Calculated properties

NbRuNiAl in F-43m by HSE06 (remark: doubtful: it includes the strain energy of another functional's geometry) => energy of formation -0.5 eV/atom
V3Ru in Cmcm by HSE06 (remark: doubtful: it includes the strain energy of another functional's geometry) => energy of formation -0.4 eV/atom
Ag4SiCO6 in Pm by vdW-DF2 => energy of formation -1.2 eV/atom
Cr4CuTe8 in F-43m by SevenNet-l3i5 (machine-learned potential) => energy of formation -0.2 eV/atom
Zr2Pd2InBi in I-42d by PET-OMAD-S (machine-learned potential) => energy of formation -0.6 eV/atom
RbGaSbH in P3m1 by PBEsol => energy of formation -0.3 eV/atom
MgCdZn3Te5 in R3m by vdW-DF2 (remark: doubtful: it includes the strain energy of another functional's geometry) => energy of formation -0.5 eV/atom
ScSbSe2Te in Cm by mBEEF (remark: doubtful: it includes the strain energy of another functional's geometry) => energy of formation -0.9 eV/atom